Computed values

Q: What does r2SCAN give for Ta$_{2}$NbSb [No. 40]?
A: The average nearest-neighbor distance around Ta (CN = 14) is 3.065 Å.